Computed values

r2SCAN+U gives Tl2WO6 in P321 (element: O) a formation energy of a surface O vacancy of -0.45 eV. r2SCAN meta-GGA gives NaLa2CoO6 in P21/c (element: O) a formation energy of a surface O vacancy of -0.03 eV.